Crystal; Space group; Case; Functional; Computed band gap [eV]
Zr2SnSiO8; I-4m2, tetragonal; -1% biaxial strain parallel to (001); MS2; 3.7
BaLiAgGeSe4; I-4, tetragonal; uniaxial strain ε = +2% along [001]; WC; 0.7